amorphous SiO₂ surface with 4.1 OH groups per square nanometer, reaction (O)2BCl* + H2O → (O)2B(OH)* + HCl (co-reactant's ligand exchange; following O-H* + BCl3 → O-BCl2* + HCl and then O-H* + O-BCl2* → (O)2BCl* + HCl; the grafted B is bonded to two O of the surface), 1.45 nm² cell
functional: transition-state theory on rev-vdW-DF2//r2SCAN+rVV10
remark: r2SCAN+rVV10 missed its lab check on barriers; one patch of a glass that a learned potential made
log10 of the rate constant of crossing the barrier in s⁻¹ (from the adsorbed state, 300 °C): 9.8
log10 of the rate constant of crossing the barrier in s⁻¹ (from the adsorbed state, 400 °C): 10.2

β-Si₃N₄(0001) passivated by 6.0 NH₂ and 6.0 NH per nm², etch step (*N)2(*NH)SiF + HF(g) + NH3(g) → (*N)2SiF2···*NH2 + NH3(g) (HF adding across the Si-N back bond (to *NH), with NH3 as the proton's relay), 1.50 nm² cell
functional: transition-state theory on ωB97M-V//r2SCAN+rVV10
remark: r2SCAN+rVV10 missed its lab check on barriers
log10 of the rate constant of crossing the barrier in s⁻¹ (from the adsorbed state, 25 °C): -17.6
log10 of the rate constant of crossing the barrier in s⁻¹ (from the adsorbed state, 250 °C): -5.0
log10 of the rate constant of crossing the barrier in s⁻¹ (from the adsorbed state, 600 °C): 1.6

Ge(110) surface with each topmost Ge atom bonded to one H atom, etch step (*Ge)(*GeH)GeF2 → the surface without it + GeF2(g) (GeF2 leaving; once the site has reacted with 1 HF), 1.36 nm² cell
functional: transition-state theory on HSE06-D3(BJ)//r2SCAN+rVV10 with a ωB97M-V cluster correction
remark: r2SCAN+rVV10 missed its lab check on barriers
log10 of the rate constant of crossing the barrier in s⁻¹ (25 °C): -15.0
log10 of the rate constant of crossing the barrier in s⁻¹ (250 °C): -2.5
log10 of the rate constant of crossing the barrier in s⁻¹ (600 °C): 4.2